Computed values

r2SCAN run on Zr2WSiGe [Pmc21], 2 + 2 superlattice finished: average bond length from Ge to its 9 closest atoms = 2.727 angstrom
r2SCAN run on ordered TiPdSi0.5Ge0.5 [Pmc2_1, orthorhombic], 4/4 SL finished: average bond length from Ge to its 9 closest atoms = 2.619 angstrom